When an O–O defect pair (O(i)–O(i)) in α-Al2O3 (#167) (charge -2, atom: Al with 5 O at 1.79 to 1.88 Å, 1.8 Å from the defect) is calculated with HSE06 ΔSCF on r2SCAN geometries (remark: such values missed their lab check, which had only other elements), the ΔBE(Al 2p) vs. defect-free bulk is -0.75 eV.
We ran HSE06 ΔSCF on r2SCAN geometries on S on N's site in wurtzite AlN (P63mc) (charge +1, atom: Al with 3 N at 1.85 Å and 1 S at 2.26 Å, 2.3 Å from the defect) (remark: such values missed their lab check, which had only other elements) and found that its ΔBE(Al 2p) vs. defect-free bulk is 0.73 eV.
When an Al atom (bonded to 3 O at 1.83 to 1.87 Å and 1 Hf at 3.09 Å; 1.5 Å from the defect's centre; 1.1 Å into the amorphous Al2O3 from the interface) at an O vacancy (charge -2; 0.5 Å into the amorphous Al2O3 from the interface) in a stack of HfO2 on Al2O3 (both amorphous) is calculated with PBEsol ΔSCF on HSE06 geometries (remark: atoms' shifts narrowly missed their lab check; one small model of the interface; the frozen core made Al's shifts 12% off in test molecules), the Al 2p binding energy shift relative to the average inside the defect-free amorphous Al2O3 is -1.42 eV, the initial-state contribution to the Al 2p core-level shift relative to the mean line position inside defect-free amorphous Al2O3 is -0.54 eV and the Al 2p binding energy shift arising from final-state effects, relative to the average line inside the amorphous Al2O3 in the absence of the defect is -0.88 eV.
We ran PBEsol ΔSCF on HSE06 geometries on an Al atom (bonded to 5 O at 1.75 to 2.15 Å and 1 Cl at 2.26 Å; bonded to the added Cl; 2.9 Å into the amorphous Al2O3 from the interface) at an O vacancy with added Cl (charge +1; 5.2 Å into the amorphous Al2O3 from the interface) in a stack of Al2O3 on InGaZnO4 (both amorphous) (remark: atoms' shifts narrowly missed their lab check; one small model of the interface; the frozen core made Al's shifts 12% off in test molecules) and found that its Al 2p binding energy shift relative to the average inside the defect-free amorphous Al2O3 is 0.69 eV, its initial-state contribution to the Al 2p core-level shift relative to the mean line position inside defect-free amorphous Al2O3 is 0.86 eV and its Al 2p binding energy shift arising from final-state effects, relative to the average line inside the amorphous Al2O3 in the absence of the defect is -0.17 eV.
We ran r2SCAN ΔSCF on HSE06 geometries on an Al atom (bonded to 4 O at 1.72 to 1.81 Å; 4.6 Å into the amorphous Al2O3 from the interface at the Ga face (0001) of GaN) in a stack of Al2O3 on (0001)-oriented GaN (remark: atoms' shifts narrowly missed their lab check; one small model of the interface; the glass has partly ordered; the frozen core made Al's shifts 12% off in test molecules) and found that its E_B − ⟨E_B⟩ for Al 2p (average taken inside the amorphous Al2O3) is -0.21 eV.
We ran r2SCAN ΔSCF on an interstitial H atom in rhombohedral LaAlO3 (charge +1, atom: Al with 6 O at 1.81 to 2.07 Å, 2.0 Å from the defect) (remark: such values missed their lab check, which had only other elements) and found that its ΔBE(Al 2p) vs. defect-free bulk is 0.36 eV, its initial-state contribution to the Al 2p core-level shift relative to the perfect crystal is 0.36 eV and its final-state relaxation contribution to the Al 2p BE shift from the perfect-lattice value is 0.00 eV.